Compound & Space group & System & Method & Remark & Share of the mode's kinetic energy (on an N 1.67 Å from the defect's Be, the higher in share of 2 such) & Share of the mode's kinetic energy (on the defect's Al) & Share of the mode's kinetic energy (on an N 1.68 Å from the defect's Be) & Share of the mode's kinetic energy (on an N 1.67 Å from the defect's Be, the lower in share of 2 such) & Share of the mode's kinetic energy (on the defect's Be) & Share of the mode's kinetic energy (on an N 1.83 Å from the defect's Al) \\
\hline
wurtzite GaN & #186 & beryllium interstitial next to aluminum substituting for gallium, charge +2, Cs symmetry, local vibrational mode: the 5th highest of 10 found about its light atoms, in a phonon gap & r2SCAN & further local modes may be missing & 0.18 & 0.18 & 0.15 & 0.14 & 0.07 & 0.03 \\